m-HfO2, Nb_{Hf}-V_{O} associate, charge -1, spin 1, on the O site with 4 Hf at a mean 2.20 Å, about C1 symmetry, nucleus: Hf with 6 O at 2.07 to 2.20 Å, 3.27 Å from the atom with the most spin
functional: r2SCAN on HSE06 geometries
remark: hardly checked against measurements for such a metal; the isotropic part lacks core polarization
isotropic hyperfine coupling constant of ¹⁷⁷Hf: -11.3 MHz
dipolar ¹⁷⁷Hf hyperfine coupling constant T (A∥ = a_iso + 2T): 1.26 MHz